DFT results

With PBEsol, we obtain for Co_Cr in copper thiochromite (CuCr2S4) [I4_1/amd] (1 out of 8) a substitution energy E_sub of 0.72 eV.